Neutral Zn_Se in tetragonal ordered ZnS0.5Se0.5 (P-4m2) (32-atom host supercell, chemical potentials taken from the elemental phases) was studied in MACE-MPA-0 (machine-learned potential), where its formation energy equals 3.5 eV.
Within WC, neutral N_i in rhombohedral intermetallic Au5CuSn6 (R-3) (24-atom host supercell, chemical potentials taken from the elemental phases) (remark: doubtful: it includes the strain energy of another functional's geometry) is found to have a formation energy of 1.6 eV.
Neutral Al_C in Nb2AlC MAX phase (P6_3/mmc) (32-atom host supercell, chemical potentials taken from the elemental phases) was studied in PBEsol, where its formation energy equals 6.0 eV.
Neutral Vac_Li (next to 8 Li) in beta-Li3Sb (32-atom cell, Sb-rich growth conditions) was studied in LDA (remark: doubtful), where its formation energy equals 0.2 eV.
Within rev-vdW-DF2, neutral Te_Sc in trigonal Sc2Ge2Te5 (P-3m1) (36-atom host supercell, chemical potentials taken from the elemental phases) is found to have a formation energy of 3.1 eV.
Neutral In_Sc (site 1 of 2) in monoclinic scandium indium gallium nitride (Sc2In2GaN5) (Cm) (30-atom host supercell, chemical potentials taken from the elemental phases) was studied in MACE-MPA-0 (machine-learned potential), where its formation energy equals 4.6 eV.
A neutral Sn-on-I antisite in Sn6As3I2Cl (C2/m) (36-atom cell, from the pure elements) was studied in PBE (remark: doubtful), where its formation energy equals 1.5 eV.
Neutral F_i in monoclinic MgSiO3 (C2/m) (30-atom host supercell, chemical potentials taken from the elemental phases) was studied in SevenNet-0+D3(BJ) (machine-learned potential), where its formation energy equals 1.4 eV.
Neutral Vac_Ga (site 2 of 3) in trigonal ordered Ga0.75Al0.25N (P3m1) (32-atom host supercell, chemical potentials taken from the elemental phases) was studied in LDA, where its formation energy equals 8.0 eV.
A neutral O interstitial in MgO (Fm-3m) (54-atom cell, Mg-rich) was studied in LDA (remark: doubtful: it includes the strain energy of another functional's geometry), where its formation energy equals 8.1 eV.
Within PET-OMat-S+D3(BJ) (machine-learned potential), a neutral P vacancy in Mg2ZnPAs (P3m1) (30-atom cell, from the pure elements) is found to have a formation energy of 2.5 eV.
Within MACE-MPA-0 (machine-learned potential), neutral As_In (next to 1 As and 3 P) in rhombohedral ordered InP0.5As0.5 (R3m) (28-atom host supercell, chemical potentials taken from the elemental phases) is found to have a formation energy of 1.5 eV.
Neutral Vac_Mg (site 1 of 2) in rhombohedral Mg2GeSiO6 (R3) (40-atom host supercell, chemical potentials taken from the elemental phases) was studied in MACE-MPA-0+D3(BJ) (machine-learned potential), where its formation energy equals 7.6 eV.
Within r2SCAN, neutral Y_Au in hexagonal yttrium gold oxide (YAuO2) (P6_3/mmc) (in-plane strain: -1.5% biaxial, plane: (0001), cell size: 32 atoms, μi = μi(pure element)) (remark: doubtful: it includes the strain energy of another functional's geometry) is found to have a formation energy of -2.6 eV.
Neutral Zr_i in orthorhombic Zr2TiSnN4Cl4 (Fmm2) (36-atom host supercell, chemical potentials taken from the elemental phases) was studied in PBE (remark: doubtful: it includes the strain energy of another functional's geometry), where its formation energy equals -1.3 eV.
Within PBE, neutral Vac_N (site 2 of 3) in rhombohedral ordered Sc0.8In0.2N (R-3m) (30-atom host supercell, chemical potentials taken from the elemental phases) (remark: doubtful: it includes the strain energy of another functional's geometry) is found to have a formation energy of 3.4 eV.
Neutral Ga_As (site 1 of 2) in trigonal Ga3PAs2 (P3m1) (biaxially strained by +0.5% in the (0001) plane ({111} in cubic notation), cell of 24 atoms, elemental reference states) was studied in PET-OMat-S+D3(BJ) (machine-learned potential), where its formation energy equals 1.9 eV.
A neutral Hg vacancy in Hg2SSe (P-4m2) (32-atom cell, from the pure elements) was studied in SevenNet-0 (machine-learned potential), where its formation energy equals 1.3 eV.
Within PBEsol, neutral Vac_C (next to 1 Si and 3 Ti) in rhombohedral TiSiC2 (R3m) (28-atom host supercell, chemical potentials taken from the elemental phases) is found to have a formation energy of 1.2 eV.
Neutral Vac_Ge (next to 1 S and 5 Te) in monoclinic ordered GeS0.25Te0.75 (Pm) (32-atom host supercell, chemical potentials taken from the elemental phases) was studied in AM05 (remark: doubtful: it includes the strain energy of another functional's geometry), where its formation energy equals 0.6 eV.
A neutral H interstitial in Al2PAs (R3m) (28-atom cell, from the pure elements) was studied in PBEsol, where its formation energy equals 1.8 eV.
Within MACE-MPA-0 (machine-learned potential), neutral Vac_Si (site 2 of 4) in monoclinic Si (C2/m) (48-atom host supercell, chemical potentials taken from the elemental phases) is found to have a formation energy of 2.6 eV.
Within PET-OMat-S (machine-learned potential), neutral Vac_Al in trigonal indium aluminum antimonide (In2AlSb3) (P3m1) (24-atom host supercell, chemical potentials taken from the elemental phases) is found to have a formation energy of 2.1 eV.
Neutral As_Sb (site 3 of 5) in triclinic Ga3Al3AsSb5 (P1) (24-atom host supercell, chemical potentials taken from the elemental phases) was studied in PBE+D3(BJ) (remark: doubtful: it includes the strain energy of another functional's geometry), where its formation energy equals -0.6 eV.
Within PBEsol+D3(BJ), neutral Vac_Te (site 1 of 2) in trigonal In3GaTe2Se2 (P3m1) (32-atom host supercell, chemical potentials taken from the elemental phases) (remark: doubtful: it includes the strain energy of another functional's geometry) is found to have a formation energy of 2.0 eV.
Within LDA, neutral Vac_Te (site 1 of 4) in monoclinic MoSeTe (Cm) (24-atom host supercell, chemical potentials taken from the elemental phases) (remark: doubtful: it includes the strain energy of another functional's geometry) is found to have a formation energy of 2.7 eV.
Within PW91, neutral Si_Ge (site 3 of 4) in triclinic Ge4SnSiN8 (P1) (28-atom host supercell, chemical potentials taken from the elemental phases) (remark: doubtful: it includes the strain energy of another functional's geometry) is found to have a formation energy of -2.3 eV.
Neutral Vac_Al in wurtzite AlN (-0.5% biaxial (0001) strain, 36-atom supercell, N-rich conditions) was studied in PBEsol, where its formation energy equals 6.6 eV.
Neutral Vac_O (site 2 of 6) in orthorhombic Mg2BiSb3O12 (Cmm2) (36-atom host supercell, chemical potentials taken from the elemental phases) was studied in MACE-MPA-0 (machine-learned potential), where its formation energy equals 2.9 eV.
Neutral Vac_O (3-fold site) in hexagonal indium aluminum oxide (InAlO3) (P6_3/mmc) (30-atom host supercell, chemical potentials taken from the elemental phases) was studied in PBEsol+D3(BJ) (remark: doubtful: it includes the strain energy of another functional's geometry), where its formation energy equals 6.5 eV.
Within PET-MAD-S 1.6 (machine-learned potential), neutral Pt_i in trigonal intermetallic PtCuAl3 (P3m1) (30-atom host supercell, chemical potentials taken from the elemental phases) is found to have a formation energy of -1.5 eV.
Within rVV10, neutral Vac_Te (next to 3 Bi) in rhombohedral GeBi2Te4 (R3m) (28-atom host supercell, chemical potentials taken from the elemental phases) is found to have a formation energy of 1.6 eV.